Calculated properties

YIrSn in Pnma, Pt substituting for Ir, 1 in 8 / r²SCAN+SOC (remark: doubtful: it includes the strain energy of another functional's geometry) / energy of substitution: -0.77 eV
Ga₂Fe₆N in #123, S on the N site (S(N)), 1 of 4 replaced / GGA-PBEsol / energy of substitution: 2.22 eV
YRh2GaSi in P4/nmm, Zr substituting for Y, 1 in 8 / GGA-PBEsol (remark: doubtful) / energy of substitution: 0.78 eV
Pb₄SSe₂Te in #10, Sb on the Te site (Sb(Te)), 1 of 4 replaced / SevenNet-l3i5 (machine-learned potential) / energy of substitution: 0.93 eV
AlInCu₂S₃Se in #1, Mn on the Cu site (Mn(Cu)) (site 1 of 2), 1 of 8 replaced / GGA-PBEsol / energy of substitution: 0.99 eV
Bi₂AlIn in #122, Sn on the In site (Sn(In)), 1 of 8 replaced / optB88-vdW (remark: doubtful: it includes the strain energy of another functional's geometry) / energy of substitution: 0.30 eV
CdCaBaSb₂ in #36, Ag on the Cd site (Ag(Cd)), 1 of 6 replaced / HSE06 (remark: doubtful: it includes the strain energy of another functional's geometry) / energy of substitution: 0.72 eV
Al₃Ga₂N₄P in #160, As on the N site (As(N)) (site 3 of 4), 1 of 12 replaced / r²SCAN / energy of substitution: 2.36 eV